{"compound": "phi-AgIn2", "system": "(110) plane strained biaxially by -4.5%, remaining dimensions unchanged", "method": "HISS", "D(E) averaged from about 0.2 eV below to about 0.2 eV above EF [states/eV per atom]": 0.252, "strain energy [meV/atom]": 42.39, "average in-plane stress (σxx + σyy)/2 (tensile > 0) [GPa]": -8.025}
{"compound": "PdNiAgIn2", "space_group": "P3m1", "system": "at 4 GPa", "method": "r2SCAN", "ρph(300 K) in the ab plane [μΩ cm]": 8.766, "phonon-limited resistivity along the c axis at room temperature [μΩ cm]": 13.98, "electron-phonon coupling strength λ": 0.393, "electron mean free path at room temperature [nm]": 9.983}
{"compound": "AuRuTa", "space_group": "#107", "method": "N12", "V/N [Å3/atom]": 16.2}
{"compound": "zircon-type lanthanum vanadate", "system": "under 1.5 GPa pressure", "method": "r2SCAN", "static dielectric constant κ": 11.6}
{"compound": "ScTaO4 (scandium tantalate)", "space_group": "#65", "method": "MACE-MPA-0 (machine-learned potential)", "softest optical mode frequency at q = 0 (negative if unstable) [cm⁻¹]": 16.43}
{"compound": "AlGaSb2", "space_group": "#25", "method": "r2SCAN+D3(BJ)-ATM", "V/N [Å3/atom]": 28.8}
{"compound": "MgS2SeZn2", "space_group": "#119", "method": "PET-MAD-S 1.6 (machine-learned potential)", "softest optical mode frequency at q = 0 (negative if unstable) [cm⁻¹]": 77.13, "average lattice thermal conductivity at room temperature [W m-1 K-1]": 14.87, "basal-plane (⊥ c) lattice thermal conductivity at room temperature [W m-1 K-1]": 16.56, "Tr(κL)/3 at room temperature with zero isotopic mass variance [W m-1 K-1]": 15.46}
{"compound": "Cs2I4Se", "space_group": "#139", "system": "ε_biax = +2.4% in the (001) plane", "method": "WC", "calculated minimum direct energy gap [eV]": 1.613}
{"compound": "orthorhombic Cu2GeSe3", "space_group": "Imm2", "system": "+0.5% biaxial strain in the (001) plane", "method": "r2SCAN", "softest optical mode frequency at q = 0 (negative if unstable) [cm⁻¹]": 53.19}
{"compound": "VMo3", "space_group": "Immm", "method": "vdW-DF3-opt2", "D(E) averaged from about 0.4 eV below to about 0.4 eV above EF [states/eV per atom]": 0.574}
{"compound": "Ga2In3P5", "space_group": "#160", "method": "r2SCAN", "calculated band gap [eV]": 0.99}
{"compound": "PtSi2Ti2", "space_group": "#127", "method": "PET-OMat-S (machine-learned potential)", "remark": "without LO-TO splitting", "highest-frequency Γ mode without LO–TO splitting [cm⁻¹]": 474}